Simulation summary

tolbachite (CuCl2) (space group C2/m), freestanding sheet, 1L nanosheet
functional: PBE+D4
theoretical energy gap: 1.0 eV

rhombohedral LuAl3O6 (space group R3), neutral aluminum vacancy (V_Al) (site 2 of 3), 40-atom simulation cell
functional: PBE0@PBE
theoretical max. energy gap near EF: 5.906 eV
theoretical HOMO-LUMO gap: 1.863 eV
net spin magnetic moment per cell: 3 Bohr magnetons
largest atomic spin magnetic moment: 0.252 Bohr magnetons

tetragonal Li4CaN2(110) (space group I41/amd), d_slab = 4.0 Å
functional: PBEsol
average distance from each atom to its closest neighbor: 1.925 Å
slab thickness d between the centres of the outermost atoms: 5.138 Å
shortest interatomic distance: 1.776 Å

monoclinic ZrTiGeSi3(100) (space group C2), d_slab = 8.6 Å
functional: PBE
remark: doubtful: it includes the strain energy of another functional's geometry
surface energy per unit area: 1.5 J/m2

orthorhombic SrHfO3(001) (space group Pnma), d_slab = 11.5 Å
functional: LDA
E_vac − E_VBM: 6.1 eV

In3GaAl2N6 (space group P3m1), neutral N vacancy (site 2 of 6), 36-atom cell
functional: r²SCAN
average outward displacement of the defect's nearest neighbors: 0.039 Å
largest atomic shift in the host crystal: 0.057 Å

vacancy-ordered double perovskite Rb2TiCl6(111) (space group Fm-3m), d_slab = 5.9 Å
functional: PBE
E_vac − E_VBM: 6.8 eV

rutile-type SiO2(110), d_slab = 11.8 Å
functional: PBEsol
surface energy per unit area: 1.3 J/m2
measured: SiO2 (phase not stated): mean surface energy 0.3 J/m²

hexagonal Ti4SiPd(11-20) (space group P-6m2), d_slab = 6.7 Å
functional: PBE
work function: 4.1 eV

tetragonal PtAu(101) (space group P4/mmm), d_slab = 6.4 Å
functional: PET-OMat-S (machine-learned potential)
surface energy per unit area: 1.3 J/m2

orthorhombic PtPd2Ni3Si3(010) (space group Amm2), d_slab = 21.0 Å
functional: PBEsol
theoretical energy gap: 0.0 eV

BN (space group P-6m2), sheet, 1 layer
functional: LDA
hole effective mass mh* harmonically averaged over directions: 0.628 m₀

Ge4H, freestanding sheet, Cl-terminated in place of the outermost H
functional: PBE
average distance from each atom to its closest neighbor: 2.364 Å
geometric thickness (center to center of the outermost atoms): 15.16 Å
distance from a substituent to the closest unsubstituted atom of the slab: 2.181 Å

hexagonal Co3Ru(0001) (space group P63/mmc), d_slab = 6.0 Å
functional: PBEsol
remark: doubtful
magnetic moment: 1.0 Bohr magnetons per atom

trigonal LuF3(11-20) (space group P-3m1), d_slab = 5.8 Å
functional: r²SCAN
E_vac − E_VBM: 7.8 eV

D022-TiGa3(100), d_slab = 5.6 Å
functional: r²SCAN
density of states N(E) averaged over approximately EF ± 0.2 eV: 0.752 states/eV per atom